{"compound": "Ni2 O10 P3", "space_group": "P2₁/m", "method": "r2SCAN+U", "effective mass of holes in the b direction [m0]": 3.1, "mh* (19° from c) [m0]": 37}
{"compound": "Mg2 Na3 Np1 S6", "space_group": "C2/m", "method": "r²SCAN", "mh* (∥ a) [m0]": 2.6, "effective mass of holes in the b direction [m0]": 20}
{"compound": "Au1 Na1 Te3 U1", "space_group": "Cmcm", "method": "r2SCAN+rVV10", "c-axis hole effective mass [m0]": 1.5, "mh* (∥ a) [m0]": 1.8}
{"compound": "Au1 La1 O3", "space_group": "Pbcm", "method": "r²SCAN", "effective mass of holes in the b direction [m0]": 1.1, "c-axis hole effective mass [m0]": 1.5, "mh* (∥ a) [m0]": 19}
{"compound": "BaSrZnO3", "space_group": "Cmcm", "method": "r²SCAN", "c-axis hole effective mass [m0]": 1.9, "mh* (∥ a) [m0]": 2.7, "effective mass of holes in the b direction [m0]": 6.5}
{"compound": "H1 K1 Mn1 O10 P3", "space_group": "P1̄", "method": "r2SCAN+U", "effective mass of holes at an angle of 3° to [11̄1̄] [m0]": 2.3, "effective mass of holes at an angle of 4° to [11̄1] [m0]": 6.1}
{"compound": "Al2 Ba1 Mg2 N4", "space_group": "Cm", "method": "r²SCAN", "mh* (11° from c) [m0]": 1.2, "effective mass of holes at 11° to the bc-plane normal [m0]": 1.5, "effective mass of holes in the b direction [m0]": 2.1}
{"compound": "Ag1 Mo1 O6 Te1", "space_group": "P3̄1c", "method": "r²SCAN", "ab-plane hole mass [m0]": 1.5}
{"compound": "Ag1 Pu1 Se2", "space_group": "P4̄2₁m", "method": "r2SCAN+rVV10", "ab-plane hole mass [m0]": 1.2, "c-axis hole effective mass [m0]": 1.5}
{"compound": "As2Se2S", "space_group": "R-3m", "method": "r2SCAN+rVV10", "ab-plane hole mass [m0]": 0.42, "c-axis hole effective mass [m0]": 0.41}
{"compound": "I7 Ta3 Te1", "space_group": "P6₃mc", "method": "r2SCAN+rVV10", "ab-plane hole mass [m0]": 14, "c-axis hole effective mass [m0]": 5.3}
{"compound": "Cs2 F7 Pa1", "space_group": "C2/c", "method": "r²SCAN", "effective mass of holes at 19° to the ab-plane normal [m0]": 3.1, "m* of holes at 19° from the a-axis [m0]": 11, "effective mass of holes in the b direction [m0]": 13}
{"compound": "Ag2 As4 Ba4 Mn2 O17", "space_group": "P1", "method": "r2SCAN+U", "m* of holes at 10° from the a-axis [m0]": 2.3, "effective mass of holes at 10° to the b-axis [m0]": 3.4}
{"compound": "Cl2 Gd1 La1 O2", "space_group": "P4mm", "method": "r²SCAN", "ab-plane hole mass [m0]": 1.9, "c-axis hole effective mass [m0]": 4.4}
{"compound": "Zn₂TiO₄ (zinc orthotitanate)", "space_group": "Imma", "method": "r²SCAN", "mh* (∥ a) [m0]": 0.93, "c-axis hole effective mass [m0]": 1.6, "effective mass of holes in the b direction [m0]": 4.5}
{"compound": "LiBr·H₂O", "space_group": "Cmcm", "method": "r²SCAN", "effective mass of holes in the b direction [m0]": 0.78, "c-axis hole effective mass [m0]": 1.9, "mh* (∥ a) [m0]": 5.1}
{"compound": "grandidierite MgAl₃SiO₆(BO₃)", "method": "r²SCAN", "effective mass of holes in the b direction [m0]": 2.7, "mh* (∥ a) [m0]": 12, "c-axis hole effective mass [m0]": 12}
{"compound": "MgV4O8", "space_group": "C2", "method": "r2SCAN+U", "effective mass of holes at 17° to the ab-plane normal [m0]": 20, "effective mass of holes in the b direction [m0]": 25, "m* of holes at 17° from the a-axis [m0]": 46}
{"compound": "Ca1 H8 La2", "space_group": "Immm", "method": "r²SCAN", "mh* (∥ a) [m0]": 0.26, "effective mass of holes in the b direction [m0]": 0.78, "c-axis hole effective mass [m0]": 0.89}
{"compound": "SiSe₂ (silicon diselenide)", "space_group": "P2₁/c", "method": "r2SCAN+rVV10", "effective mass of holes in the b direction [m0]": 1.2, "out-of-plane hole effective mass (⊥ ab) [m0]": 1.3, "mh* (∥ a) [m0]": 3.1}
{"compound": "Rb2GeOSe2", "space_group": "C2/m", "method": "r2SCAN+rVV10", "effective mass of holes in the b direction [m0]": 1.4, "mh* (3° from c) [m0]": 3.9, "effective mass of holes at 3° to the bc-plane normal [m0]": 5.5}
{"compound": "K2NiF4-type Rb₂MgF₄", "method": "r²SCAN", "ab-plane hole mass [m0]": 8.3, "c-axis hole effective mass [m0]": 28}
{"compound": "Cs2 I5 Pa1 S1", "space_group": "I4mm", "method": "r2SCAN+rVV10", "ab-plane hole mass [m0]": 2.1, "c-axis hole effective mass [m0]": 0.82}
{"compound": "B2 Cu1 O6 Sn1", "space_group": "P1̄", "method": "r²SCAN", "effective mass of holes at 6° to the b-axis [m0]": 9.1, "m* of holes at 22° from the a-axis [m0]": 20, "effective mass of holes at 4° to the ab-plane normal [m0]": 48}